At the DFT-HSE06 level, Ga2InNSb2 (space group Imm2) shows a bulk modulus B0 of 70 GPa. According to HSE06+D3(BJ), tetragonal ordered Nb2Te0.75S0.25 (space group I4mm, #107) has an average volume per atom of 19 A^3/atom. According to DFT-PBEsol, Mg4AlNbO8 (space group F-43m) has a lowest optical phonon frequency at Γ (imaginary shown as negative) of 162.4 cm⁻¹, a mean high-frequency relative permittivity of 3.510, an average lattice thermal conductivity at room temperature of 13.12 W/m-K, a directionally averaged lattice thermal conductivity at room temperature without isotope scattering of 13.29 W/m-K, an isotropically averaged refractive index n(λ → ∞) of 1.874 and a birefringence (ne − no) of 0.000. At the r²SCAN+D3(BJ) level, trigonal HfSnS4 (space group P-3m1, #164) shows an E_f of -1.2 eV per atom.